AlGaSe3 (Cc) | SevenNet-0 (machine-learned potential) | atomic volume: 26 Å³/atom
GeTa (I41/amd) | mBEEF | atomic volume: 16 Å³/atom
Lu2N (R-3m) | DFT-PBEsol | atomic volume: 18 Å³/atom
AgLaSeSrTe2 (Cmcm) | BLYP | atomic volume: 33 Å³/atom